DFT results

Compound	Symmetry	System	Functional	Density of states within about 0.2 eV of the Fermi level [states/eV per atom]
Zr4CN3	C2/m	(010) surface plane, 4.9 Å thick	r2SCAN	0.414